DFT results

Formula & Space group & Method & Result \\
\hline
triclinic MoH2Br6 & P-1 & r2SCAN+U+rVV10 & electron DOS effective mass 1.7 m_e; N_c at room temperature 5.7e+19 cm^-3; splitting between the lowest CB and the next like-spin CB 0.42 eV; energy offset to the CBM of the other spin channel 2.22 eV; valence-band hole effective mass 1.6 m_e; density of states effective mass of holes 1.7 m_e \\
orthorhombic InSnF5 & Immm & r²SCAN & shear modulus 19.6 GPa; modulus of elasticity 53.6 GPa; Poisson ratio (ν) 0.37; D_calc 4.35 g/cm3; hydrostatic bulk modulus 63.1 GPa; universal anisotropy factor A_U 18 \\
orthorhombic MnTi2O5 & Cmcm & r2SCAN+U & effective mass of electrons along the crystallographic a axis 1.3 m_e; electron effective mass along the c axis 3.4 m_e \\
NdCo2Al8 & Pbam & r²SCAN & shear modulus 76.9 GPa; modulus of elasticity 188 GPa; Poisson ratio (ν) 0.22; D_calc 4.50 g/cm3; hydrostatic bulk modulus 112 GPa; universal anisotropy factor A_U 0.10 \\
Pt2CuB & Cmcm & r²SCAN & mean Bader atomic volume of platinum 16.6 Å³; mean Bader atomic volume of copper 10.2 Å³; mean Bader atomic volume of boron 6.2 Å³ \\
monoclinic YAu4Zn & C2/m & r²SCAN & shortest Au–Zn distance 2.56 Å; Au–Au nearest-neighbor distance 2.72 Å; shortest Y–Au distance 2.97 Å \\
Ti5Ge3N & P63/mcm & r²SCAN & plasma energy ħω_p 2.51 eV; square root of the mean-square Fermi velocity 2.59 ×10⁵ m/s; ρ_0λ product 21.3 ×10⁻¹⁶ Ω m²; lowest plasma frequency ω_p 2.20 eV; ω_p,max 3.04 eV; ρλ along the most favorable axis 15.0 ×10⁻¹⁶ Ω m² \\
Ba2PtSn2 & C2/m & r²SCAN & imaginary part of the interband dielectric function at 0.5 eV 30; imaginary part of the interband dielectric function at 0.75 eV 21; imaginary part of the interband dielectric function at 1 eV 16; imaginary part of the interband dielectric function at 1.25 eV 14; imaginary part of the interband dielectric function at 1.5 eV 14; imaginary part of the interband dielectric function at 2 eV 11 \\
monoclinic YbGeI4 & C2/m & r2SCAN+rVV10 & m*_e (∥ layers) 0.40 m_e; electron DOS effective mass 0.94 m_e; N_c at room temperature 2.3e+19 cm^-3; energy offset of the second conduction band from the first 0.48 eV; valence-band hole effective mass 34 m_e; in-plane effective mass of holes 23 m_e \\
monoclinic Sn3GeO5 & P2_1 & r²SCAN & hole effective mass at 2 degrees from the crystallographic a direction 0.69 m_e; effective mass of holes in the b direction 0.88 m_e; valence-band hole effective mass at an angle of 2° to the reciprocal axis c* 1.3 m_e \\
triclinic BaGeB2S6 & P1 & HSE06 & theoretical bandgap energy 3.57 eV \\
monoclinic MnP2S6 & C2 & r2SCAN+rVV10 & effective mass of holes in the b direction 0.99 m_e; hole effective mass at 5 degrees from the crystallographic a direction 1.4 m_e; valence-band hole effective mass at an angle of 5° to the reciprocal axis c* 12 m_e \\
Na2PbUCl8 & P2/m & r2SCAN+U & hole effective mass along [101] 0.36 m_e; effective mass of holes in the b direction 2.6 m_e \\
orthorhombic ScNbCo2Bi2 & Pmn2_1 & r2SCAN shifted to the HSE06 gap & theoretical onset energy in excess of the band gap E_g 0.55 eV; photon energy hν at the 10 per micron onset of direct absorption 1.76 eV; absorption coefficient at 589 nm from direct transitions 43 per μm; theoretical maximum power conversion efficiency of a 0.5 μm thick solar cell from direct absorption 19.1 % \\
AgPtF4 & I4/mcm & r²SCAN & hydrostatic pressure coefficient of the energy gap -0.5 meV/GPa; theoretical volume deformation potential of the band gap a_V 0.03 eV; theoretical direct band gap deformation potential ∂E_g,dir/∂ln V 0.32 eV; d ln M/d ln V 0.15; hydrostatic bulk modulus 61.0 GPa \\
GaSCl & Pmn21 & r2SCAN+rVV10 shifted to the HSE06 gap & photon energy hν at the 1 per micron onset of direct absorption 4.45 eV; theoretical onset energy in excess of the band gap E_g 0.05 eV; photon energy hν at the 10 per micron onset of direct absorption 4.90 eV; absorption coefficient at 589 nm from direct transitions 0.00 per μm; theoretical maximum power conversion efficiency of a 0.5 μm thick solar cell from direct absorption 0.0 % \\